compound, case, method, upward displacement of the departing fragment at t = 115.48 fs [angstrom], upward displacement of the departing fragment at t = 136.21 fs [angstrom], upward displacement of the departing fragment at t = 161.86 fs [angstrom], upward displacement of the departing fragment at t = 194.52 fs [angstrom], upward displacement of the departing fragment at t = 226.91 fs [angstrom], upward displacement of the departing fragment at t = 256.91 fs [angstrom]
"initially bare monoclinic HfO2(-111), then modified (O replaced by 2 Cl: 0.8 per nm²)", "recoil ejection of HfCl from the surface, kick along the outward normal to the group HfCl as a whole with ligands that it shared with its neighbours, which has 6 Hf-O and 1 Cl-Hf bonds to the surface and whose Hf lies 2.45 Å below the highest atom, 1.31 nm² cell at 0 K, one trajectory after a recoil of 19.76 eV, the departing fragment being the kicked atoms with any ligands that hung on them, less any that have broken away", r²SCAN molecular dynamics, 3.56, 4.01, 4.50, 5.04, 5.55, 6.04